First-principles data

## NiAs-type SnCu
r²SCAN results
rigidity modulus: 42 GPa
Young modulus: 109 GPa

## ε-Fe2N-type V2C
r²SCAN results
rigidity modulus: 135 GPa
Young modulus: 347 GPa

## SrSi4O9 in P21, no. 4
r²SCAN results
rigidity modulus: 34 GPa
Young modulus: 82 GPa

## BiAl2Sb in R3m, no. 160
r²SCAN+rVV10 results
rigidity modulus: 29 GPa
Young modulus: 73 GPa

## Zr6KTe2 in I4/mmm, no. 139
r²SCAN+rVV10 results
rigidity modulus: 31 GPa
Young modulus: 81 GPa

## Al3Re9Hf4Sc2 in R-3m, no. 166
r²SCAN results
rigidity modulus: 93 GPa
Young modulus: 245 GPa

## CuTl2AsO4 in P21, no. 4
r²SCAN results
rigidity modulus: 10 GPa
Young modulus: 25 GPa

## Lu2O2Te in Pnma, no. 62
r²SCAN results
rigidity modulus: 37 GPa
Young modulus: 97 GPa

## KAuF6 in R-3
r²SCAN+rVV10 results
rigidity modulus: 15 GPa
Young modulus: 38 GPa

## KTi9Ta3C8O6 in P31m
r²SCAN results
rigidity modulus: 55 GPa
Young modulus: 142 GPa

## Cu2NiN in P4/mmm, no. 123
r²SCAN results
rigidity modulus: 40 GPa
Young modulus: 110 GPa

## In2Mg3Ca in C2/m, no. 12
r²SCAN+rVV10 results
rigidity modulus: 23 GPa
Young modulus: 57 GPa

## Ta2MgSrBa2O9 in P3m1, no. 156
r²SCAN results
rigidity modulus: 92 GPa
Young modulus: 228 GPa

## AlHf3B4 in P-6m2, no. 187
r²SCAN results
rigidity modulus: 159 GPa
Young modulus: 373 GPa

## B1 LaS
r²SCAN+rVV10 results
rigidity modulus: 43 GPa
Young modulus: 110 GPa

## LiUO2(AsO4)·4H2O in P4/n, no. 85
r²SCAN+D4 results
rigidity modulus: 14 GPa
Young modulus: 36 GPa

## Ni2GeO4 in Fd-3m, no. 227
r²SCAN+U results
rigidity modulus: 91 GPa
Young modulus: 239 GPa

## LaPd6ThSe4S4 in P23
r²SCAN results
rigidity modulus: 27 GPa
Young modulus: 75 GPa

## LiTlBa2Mg4Cr2O8(PO4)4 in R3
r²SCAN results
rigidity modulus: 39 GPa
Young modulus: 93 GPa

## PtSbI in P-1
r²SCAN+rVV10 results
rigidity modulus: 20 GPa
Young modulus: 50 GPa

## triple perovskite Nb2NiBa3O9
r²SCAN results
rigidity modulus: 84 GPa
Young modulus: 212 GPa

## ZrBaAs2 in R-3m, no. 166
r²SCAN results
rigidity modulus: 42 GPa
Young modulus: 104 GPa

## PtBa in P63/mmc, no. 194
r²SCAN results
rigidity modulus: 19 GPa
Young modulus: 51 GPa

## AuNa3Te2Br12 in P-1, no. 2
r²SCAN+rVV10 results
rigidity modulus: 7 GPa
Young modulus: 17 GPa